Formula, Symmetry, Case, Method, Remark, Result
RuTi, Pm3̄m, H bound to the Ti vacancy, r²SCAN, "not checked against measurements; it has a very soft mode at the vacancy, so its vibrations are rough", base-10 logarithm of the number of vacancies per host atom needed to bind half of the hydrogen atoms at 100 °C -13.9; base-10 logarithm of the number of vacancies per host atom needed to bind half of the hydrogen atoms at 400 °C -8.0; base-10 logarithm of the number of vacancies per host atom needed to bind half of the hydrogen atoms at 800 °C -5.3
(0001) face of β-Si₃N₄ bearing 6.0 NH₂ and 6.0 NH per 100 Å², -, "reaction N-H* + SiH2(NEt2)2 → N-SiH(NEt2)2* + H2 (first ligand exchange), A_cell = 1.50 nm²", HSE06-D3(BJ)//r²SCAN+rVV10, not checked against measurements, "binding energy of the reactant to the surface (negative if bound) -0.77 eV; energy of the separated products relative to the separated reactants -0.99 eV; reaction energy ΔE at the best site sampled, with reactants and products at infinite separation -1.20 eV; ΔE_rxn from separated reactants to products still adsorbed on the surface -1.06 eV; volatile by-product desorption energy 0.08 eV"
gas-phase reaction [ZrH4]2 → 2 ZrH4, -, -, ωB97M-V//PBE0-D3(BJ), not checked against measurements, dissociation enthalpy at 298 K 169.6 kJ mol⁻¹; Gibbs free energy change of the reaction at 298 K and 1 bar 130 kJ mol⁻¹; Gibbs free energy change of the reaction at 500 K and 1 bar 104 kJ mol⁻¹; Gibbs free energy change of the reaction at 700 K and 1 bar 77 kJ mol⁻¹
the reaction TiCl4* + AlH2* → AlH2Cl* + TiCl3* on Al-terminated γ-TiAl(110), -, -, harmonic transition-state theory on rev-vdW-DF2, this method missed its lab check on barriers, "log10(k_f/s⁻¹) at 200 °C, per site at unit coverages 8.7; log10(k_f/s⁻¹) at 300 °C, per site at unit coverages 9.5; log10(k_f/s⁻¹) at 400 °C, per site at unit coverages 10.0"
a-SiO₂/a-InGaZnO₄ interface system, -, int. 2, TASK, one small model of the interface; the same calculation in HSE06 missed its lab check, "VBO, E_VBM(a-InGaZnO₄) − E_VBM(a-SiO₂) 1.38 eV; conduction band offset, E_C(a-SiO₂) − E_C(a-InGaZnO₄) 4.65 eV"
amorphous SiO2 with 4.1 OH per nm², -, "reaction O-H* + O-SiH2(NEt2)* → (O)2SiH2* + HNEt2 (later ligand exchange; following O-H* + SiH2(NEt2)2 → O-SiH2(NEt2)* + HNEt2; the grafted Si is bonded to one O of the surface), 1.45 nm² cell", r²SCAN+rVV10, one patch of a glass that a learned potential made, Bader partial charge of the reacting oxygen atom at the transition state -1.59 e; Bader partial charge of the reacting hydrogen atom at the transition state 0.54 e; Bader partial charge of the reacting silicon atom at the transition state 3.05 e; Bader partial charge of the reacting nitrogen atom at the transition state -1.41 e
gas-phase ion-pair formation e⁻ + NEtMe2 → CH3N(CH2)CH2CH3⁺ + H⁻ + e⁻, -, parent molecule: ethyldimethylamine, ωB97M-V//ωB97X-D3(BJ), not checked against measurements, thermochemical threshold at 0 K 8.49 eV
surface reaction CH₃N(CH₂)CH₂CH(CH₃)O_ads → CH₃N(CH)CH₂CH(CH₃)O_ads + H_ads on single-crystal Ni(111), -, -, RPBE//rev-vdW-DF2, not checked against measurements, ΔE of reaction with adsorbates at infinite separation -0.17 eV
one Mo-for-Si substitution 5.6 Å deep in ZrSi₂(021) with Si termination, -, "axes c < a < b, Mo relaxes off the site", rev-vdW-DF2, this method missed its lab check on pure metals, Mo-for-Si substitution energy vs. solid molybdenum and silicon 2.07 eV
neon–arsenic neutral-atom pair in isolation, -, "lowest-energy electronic solution found, head-on encounter, energy as E_CM", scalar-relativistic Hartree-Fock, not checked against measurements, classical turning point at 1000 eV 0.4355 angstrom; classical turning point at 3000 eV 0.2856 angstrom
amorphous GaZnO_x (Ga/Zn = 5/1), -, "O atom (bonded to 3 Ga; 2.34 Å from the defect) at interstitial H (charge -1; as a hydroxyl; nearest metals Ga at 2.3 Å, Ga at 2.4 Å, Ga at 2.4 Å, Ga at 2.9 Å and Ga at 3.0 Å)", HSE06 on r²SCAN geometries, "such values missed their lab check; a learned potential made the glass; metals trap two of the electrons, and in HSE06 such forms are almost never as stable as charge +1", ¹⁷O QCC (C_Q) 5.78 MHz
bare Ru(0001), -, "reaction Ru(tmm)(CO)3 → Ru(tmm)(CO)2* + CO* (Ru(tmm)(CO)3 = tricarbonyl(trimethylenemethane)ruthenium) at a full inhibitor layer of pivalic acid (bound by tBuCOOH → C5H9O2* + ½ H2; 3.8 per nm²), less one molecule per cell,, 1.57 nm² cell, gas at 10 Pa", transition-state theory on optB88-vdW//r²SCAN+rVV10, "not checked against measurements; from a constrained structure, not a true saddle; the inhibitors move aside, over an unknown barrier; the rate leaves out the wait in a deeper state, so may be far too fast; the top may be a constrained point on the way into the layer; with estimated vibrations", "lg(k/s⁻¹) for the reaction starting from the adsorbed state, 250 °C 5.2"
the aqueous cleavage of the Si-O bond of Si(SiH3)3-OH (a cluster model of silicon) by HF, -, "3 further explicit waters, etchant at 1 mol/L, associative path", ωB97M-V/SMD//B3LYP-D4, this method missed its lab check, "contribution of the gas-phase electronic energy to Δ‡G at T = 25 °C 41.7 kJ mol⁻¹; solvation part of ΔG_act (continuum model, T = 25 °C) -32.7 kJ mol⁻¹; vibrational zero-point term in the activation Gibbs energy at T = 25 °C 6.4 kJ mol⁻¹; thermal enthalpy term in the activation free energy at 25 °C -2.5 kJ mol⁻¹; contribution of the entropy of activation to ΔG‡ at 25 °C (−TΔS‡) 56.3 kJ mol⁻¹"
clean Si(111)-2×2 with adatoms, -, "reaction NH3(g) → NH2* + H* (dissociative adsorption; NH2 goes to the Si adatom and H to the Si rest atom) at an adatom and the nearest rest atom (bare Si and bare Si), A_cell = 1.54 nm²", transition-state theory on rev-vdW-DF2//r²SCAN+rVV10, r2SCAN+rVV10 missed its lab check on barriers; a spin crossing wasn't calculated; the surface has already gained unpaired spins, log10 of the rate constant (s⁻¹) for reaction from the adsorbed state at 400 °C 9.7; log10 of the rate constant (s⁻¹) for reaction from the adsorbed state at 600 °C 10.3; log10 of the rate constant (s⁻¹) for reaction from the adsorbed state at 800 °C 10.7; log10 of the rate constant (s⁻¹) for reaction from the adsorbed state at 1000 °C 11.0
gaseous CH3C(CH2)CO, -, -, ωB97M-V//ωB97X-D3(BJ), not checked against measurements; a ground state's spin is unsure, adiabatic electron affinity E_ea 0.51 eV
"Te-doped GaAs (F-43m, 6.25% of As sites substituted, 1.4×10²¹ cm⁻³)", -, "periodic dopants in charge state q = 0, undoped lattice parameters from r2SCAN, w/o SOC", r²SCAN, not checked against measurements, undoped-host L-valley offset E_L − E_c 0.411 eV; doping-induced change in the conduction valley offset E_L − E_c -0.037 eV
AuGa2, Fm-3m, r2SCAN structure, LAK + Boltzmann transport with a constant mean free path, the same calculation in r2SCAN missed its lab check, 1/(e·abs(mean R_H)) at 295 K 3.05 ×10²² cm⁻³; Hall mobility per nm of mean free path at 295 K 1.88 cm2/V·s
zinc-blende aluminium phosphide, F4̄3m, "carbon at the phosphorus position, atoms exchanged with reservoirs of the pure elements", HSE, not checked against measurements, defect formation energy at mid-gap 2.40 eV; most stable charge state with the Fermi level at midgap -1 e; defect formation energy of the -1 charge state for E_F at the valence band edge 3.54 eV
gas-phase reaction BMe3(NCMe) → BMe3 + MeCN, -, NCMe: acetonitrile, CCSD(T)//PBE0-D3(BJ), -, "bond dissociation enthalpy, ΔH_298 16.1 kJ mol⁻¹"
"Br₂ on Ir(111) precovered with 0.25 ML O in fcc sites, (2×2) cell", -, "coverage 0.98 per nm², reacted: split into 2 × Br (on Ir), 1 Br-Br bond opened", rev-vdW-DF2, not checked against measurements; other products may be lower, reactive adsorption energy relative to the gas-phase molecule (negative = exothermic) -2.86 eV
bare monoclinic WO3(001), -, "ordered monolayer of the thiol C4H10S (R-SH → RS* + H*, R = butyl, H* on a surface anion)", rev-vdW-DF2, "not checked against measurements; a small difference, which magnifies errors; at one density or more, protons moved, so the layer isn't quite the equation's product", "reaction energy ΔE_r per molecule inserted into the monolayer (from 1.84 to 3.69 molecules/nm², negative if downhill) -1.3 eV"
"Ge(111), with one H on each top Ge atom, after replacing 2.4 H per nm² by I", -, "removal of one surface atom as GeI(g), 1.25 nm² cell", HSE06//r²SCAN+rVV10, not checked against measurements; an upper bound, "minimum removal energy over the sites sampled, any ligands coming from the surface 4.84 eV"
Ta(CH₃)₂* + H* → Ta(CH₃)* + CH₄* on Al-terminated Al₃Ta(110), -, -, rev-vdW-DF2, this method puts whole depositions too far uphill, ΔE of reaction with adsorbates at infinite separation 0.00 eV
initially bare a-InGaZnO₄ with 1.7 HBr adsorbed per nm², -, 1.16 nm² slab cell, r²SCAN+rVV10, "a rebuilt layer, which a real surface needn't reach; one patch of a glass that a learned potential made", mean Bader charge of added H bonded to 1 O 0.60 e; mean H-O bond distance for added H coordinated to 1 O 0.972 angstrom